According to r2SCAN ΔSCF on r2SCAN+rVV10 geometries, an I atom (bonded to Si of the surface) of reacted TiI4 (split into ClI3Ti (with Cl from the slab, with no bond to the surface) and I (on Si)) on chlorine-passivated Si(100)-2×1 surface with a single Cl on every dimer atom (areal coverage of 0.85 per square nanometer) (remark: not checked against measurements; other products may be lower) has a core-level I 3d5/2 binding-energy shift (relative to I bonded to Ti in gaseous titanium tetraiodide) of -1.14 eV, an initial-state part of the I 3d5/2 shift (relative to I bonded to Ti in gaseous titanium tetraiodide) of 0.19 eV and a final-state (screening) part of the I 3d5/2 shift (relative to I bonded to Ti in gaseous titanium tetraiodide) of -1.33 eV.
According to rev-vdW-DF2//r2SCAN+rVV10, the reaction ZrBr3* + F* + SiBr4(g) → ZrBr4* + SiFBr3(g) at a top Zr atom (originally bonded to 6 F; already out on the surface, 6.4 Å from its lattice site) on fluorine-terminated m-ZrO2(-111) with a F surface density of 18.0 nm⁻² (rebuilt surface, 1.33 nm² simulation cell) (remark: not checked against measurements; a state may be metastable; the surface has many rebuilt forms, and lower ones may exist; the surface is metastable, as it has a lower form) has an energy of reaction for ligand uptake of 0.01 eV.
According to LAK on r2SCAN geometries, a Zn atom (bonded to 4 O at 1.92 to 2.02 Å) in amorphous mixed oxide of indium, gallium and zinc in the atomic proportions 2:1:3 (quenched structure 3, no defects) (remark: such values missed their lab check; a learned potential made the glass) has a QCC C_Q for Zn-67 of 17.8 MHz.
According to r2SCAN with half a core hole, the O atom (of those within 4 Å) whose 1s level changes most at an O vacancy (charge 0) in amorphous indium zinc oxide with an atomic In:Zn ratio of 1:3 (remark: such values missed their lab check; a learned potential made the glass; most sites may ionize in a larger cell; some sites aren't minima in HSE06; some sites include a lasting rearrangement of the glass) has a shift of the intensity-weighted mean energy of the oxygen K-edge absorption from the same atom's defect-free value, averaged across the 11 sites where the absorber is bound to 1 In and 3 Zn of -0.10 eV and a shift of the O K-edge absorption centroid relative to the same atom without the defect, mean over the 7 sites bonded to 4 Zn of -0.13 eV.
According to PBEsol on r2SCAN geometries, interstitial Au (Au_i) diffusion in molybdenum monophosphide (P-6m2) (remark: not checked against measurements) has a migration barrier within the (001) plane of 1.21 eV, a migration barrier in all three dimensions of 2.15 eV, a transition-state solution energy of Au, highest saddle, vs. elemental bulk Au of 8.31 eV, a true interstitial energy above the ground-state configuration on a host lattice site of 0.42 eV and an activation energy for migration as a true interstitial, with no stop on a host atom's site of 1.72 eV.
At the rev-vdW-DF2 level, the reaction Ir(C2H4)2(Cp)* → Ir(C2H4)2* + (Cp)* on Ir(211) (remark: this method missed its lab check; an adsorbate's ring lies on the surface, and has nearly left its metal; the saddle has no imaginary mode on a rigid slab; it probably has a faster way to split) shows an activation barrier relative to the adsorbed reactant of 0.01 eV.
According to r2SCAN+rVV10, a bilayer of ZrSSe (S-Zr-Se from the bottom) on ZrS2 in AbC BaC stacking (sites lettered from the bottom, anions in capitals, strained to a common lattice) (remark: not checked against measurements) has a zone-center VBM energy with the top-side vacuum level set to zero of -6.199 eV, a fraction of the VBM state localized on layer 1 from the bottom of 0.00 %, a fraction of the VBM state localized on layer 2 from the bottom of 100 %, a M-point conduction-band minimum (CBM) measured from the upper-surface vacuum level of -5.316 eV, a contribution of layer 1 from the bottom to the conduction band minimum of 98 % and a contribution of layer 2 from the bottom to the conduction band minimum of 2 %.
According to r2SCAN+rVV10, the reaction 1/2 N2(g) → N(surface) on Nb(110) surface carrying 4.3 adsorbed nitrogen atoms per nm², with no termination before adsorption (cell area 0.92 nm²) (remark: this method missed its lab check) has a mean reaction energy between zero coverage and this coverage of -3.08 eV and a mean reaction energy between 3.3 nm⁻² and this coverage of -2.96 eV.